HSE06@PBE run on GeSiN2O (Cc), (010) surface, 5.7 Å film finished: calculated bandgap energy = 3.3 eV